crystal, space group, case, method, average volume per atom [Å3/atom]
InAl₂P₂As, I4̄m2, -1.5% biaxial strain parallel to (110), GGA-PBEsol, 22.4